First-principles data

Task: estimate the B2GP-PLYP-D3(BJ)//ωB97X-D3(BJ) result for the gas-phase dissociation GaMe2(tBu) → GaMe2 + tBu (remark: not checked against measurements).
Answer: BDE(0 K) 2.74 eV

Q: What does ωB97M-V//ωB97X-D3(BJ) give for the gas-phase dissociation Ge(allyl)2 → Ge(allyl) + allyl (remark: not checked against measurements)?
A: The BDE(0 K) is 2.03 eV.

Task: estimate the ωB97M-V//ωB97X-D3(BJ) result for the gas-phase dissociation IrCp(C2H4) → Ir(C2H4) + Cp (remark: not checked against measurements).
Answer: BDE(0 K) 3.84 eV

Q: What does PBE0-D3(BJ)//ωB97X-D3(BJ) give for F atom loss from gaseous CH2FI to form CH2I (remark: not checked against measurements)?
A: The BDE(0 K) is 4.51 eV.

Q: What does B2GP-PLYP-D3(BJ)//ωB97X-D3(BJ) give for the gas-phase dissociation BF(NH2) → B(NH2) + F (remark: not checked against measurements)?
A: The BDE(0 K) is 5.64 eV.

Q: What does r²SCAN-D4//ωB97X-D3(BJ) give for the gas-phase dissociation NbCl4(NHMe) → NbCl3(NHMe) + Cl (remark: not checked against measurements)?
A: The BDE(0 K) is 3.24 eV.

Q: What does r²SCAN-D4//ωB97X-D3(BJ) give for the gas-phase dissociation TaCl2(OEt) → TaCl(OEt) + Cl (remark: not checked against measurements; a ground state's spin is unsure)?
A: The BDE(0 K) is 4.82 eV.

Task: estimate the r²SCAN-D4//ωB97X-D3(BJ) result for Cl atom loss from gaseous C2HCl3 to form CHClCCl (parent molecule: trichloroethylene) (remark: not checked against measurements).
Answer: BDE(0 K) 3.66 eV

Q: What does PBE0-D3(BJ)//ωB97X-D3(BJ) give for bond scission in a free Co(PF3)3 molecule to form Co(PF3)2 and PF3 (remark: not checked against measurements; the double hybrid and the other functionals disagree)?
A: The BDE(0 K) is 1.62 eV.

Q: What does CCSD(T)//ωB97X-D3(BJ) give for Cl atom loss from gaseous MoCl4(NH2) to form MoCl3(NH2) (remark: not checked against measurements; some of this molecule's thresholds have a large triples correction)?
A: The BDE(0 K) is 2.51 eV.

Task: estimate the PBE0-D3(BJ)//ωB97X-D3(BJ) result for the gas-phase dissociation HfCpMe2 → HfCpMe + CH3 (remark: not checked against measurements).
Answer: BDE(0 K) 3.11 eV

Q: What does ωB97M-V//ωB97X-D3(BJ) give for F atom loss from gaseous OsF6 to form OsF5 (remark: not checked against measurements)?
A: The BDE(0 K) is 3.26 eV.

Q: What does CCSD(T)//ωB97X-D3(BJ) give for H atom loss from gaseous TeHBr to form TeBr (remark: not checked against measurements)?
A: The BDE(0 K) is 2.55 eV.

Q: What does B2GP-PLYP-D3(BJ)//ωB97X-D3(BJ) give for the gas-phase dissociation AlMe(OiPr) → Al(OiPr) + CH3 (remark: not checked against measurements)?
A: The BDE(0 K) is 1.34 eV.

Task: estimate the r²SCAN-D4//ωB97X-D3(BJ) result for the gas-phase dissociation InBr3(PMe3) → InBr2(PMe3) + Br (remark: not checked against measurements).
Answer: BDE(0 K) 3.47 eV

Q: What does B2GP-PLYP-D3(BJ)//ωB97X-D3(BJ) give for the gas-phase dissociation GeCl2(NMe2) → GeCl2 + NMe2 (remark: not checked against measurements)?
A: The BDE(0 K) is 1.31 eV.

Task: estimate the B2GP-PLYP-D3(BJ)//ωB97X-D3(BJ) result for the gas-phase dissociation PdF2 → PdF + F (remark: not checked against measurements; a ground state's spin is unsure).
Answer: BDE(0 K) 2.94 eV

Q: What does PBE0-D3(BJ)//ωB97X-D3(BJ) give for the gas-phase dissociation SiF3(NMe2) → SiF2(NMe2) + F (remark: not checked against measurements)?
A: The BDE(0 K) is 6.70 eV.

Q: What does B2GP-PLYP-D3(BJ)//ωB97X-D3(BJ) give for Br atom loss from gaseous SbH2Br to form SbH2 (remark: not checked against measurements)?
A: The BDE(0 K) is 2.67 eV.

Q: What does ωB97M-V//ωB97X-D3(BJ) give for the gas-phase dissociation CHCl2Br → CHClBr + Cl (remark: not checked against measurements)?
A: The BDE(0 K) is 3.19 eV.

Task: estimate the B2GP-PLYP-D3(BJ)//ωB97X-D3(BJ) result for the gas-phase dissociation SiH2(SiMe3) → SiH2 + SiMe3 (remark: not checked against measurements).
Answer: BDE(0 K) 2.60 eV

Q: What does B2GP-PLYP-D3(BJ)//ωB97X-D3(BJ) give for the gas-phase dissociation IrCp(OH2) → IrCp + H2O (remark: not checked against measurements; a ground state's spin is unsure)?
A: The BDE(0 K) is 0.91 eV.

Q: What does ωB97M-V//ωB97X-D3(BJ) give for the gas-phase dissociation Mo(NtBu)2F2 → Mo(NtBu)F2 + NtBu (remark: not checked against measurements)?
A: The BDE(0 K) is 4.34 eV.

Q: What does B2GP-PLYP-D3(BJ)//ωB97X-D3(BJ) give for the gas-phase dissociation 4-CF3C6H4NH2 → C7H5F3N (SMILES [NH]c1ccc(C(F)(F)F)cc1) + H (parent molecule: 4-(trifluoromethyl)aniline) (remark: not checked against measurements; spin-contaminated)?
A: The BDE(0 K) is 4.10 eV.

Q: What does B2GP-PLYP-D3(BJ)//ωB97X-D3(BJ) give for the gas-phase dissociation CHFClI → CFClI + H (remark: not checked against measurements)?
A: The BDE(0 K) is 3.96 eV.

Q: What does ωB97M-V//ωB97X-D3(BJ) give for the gas-phase dissociation GeHMe2Cl → GeHMe2 + Cl (remark: not checked against measurements)?
A: The BDE(0 K) is 4.39 eV.

Task: estimate the B2GP-PLYP-D3(BJ)//ωB97X-D3(BJ) result for H atom loss from gaseous ZnH(OH) to form Zn(OH) (remark: not checked against measurements).
Answer: BDE(0 K) 3.37 eV

Q: What does r²SCAN-D4//ωB97X-D3(BJ) give for the gas-phase dissociation SiH3(NHMe) → SiH2(NHMe) + H (remark: not checked against measurements)?
A: The BDE(0 K) is 3.60 eV.

Task: estimate the CCSD(T)//ωB97X-D3(BJ) result for the gas-phase dissociation Hdmap → CH3CH(CH2)OH + NMe2 (parent molecule: 1-dimethylamino-2-propanol) (remark: not checked against measurements).
Answer: BDE(0 K) 3.49 eV

Q: What does ωB97M-V//ωB97X-D3(BJ) give for the gas-phase dissociation GaCl2(NMe2) → GaCl(NMe2) + Cl (remark: not checked against measurements)?
A: The BDE(0 K) is 4.36 eV.

Q: What does PBE0-D3(BJ)//ωB97X-D3(BJ) give for the gas-phase dissociation SeH(iPr) → Se(iPr) + H (remark: not checked against measurements)?
A: The BDE(0 K) is 3.14 eV.

Task: estimate the B2GP-PLYP-D3(BJ)//ωB97X-D3(BJ) result for the gas-phase dissociation BEt → B + C2H5 (remark: not checked against measurements).
Answer: BDE(0 K) 3.64 eV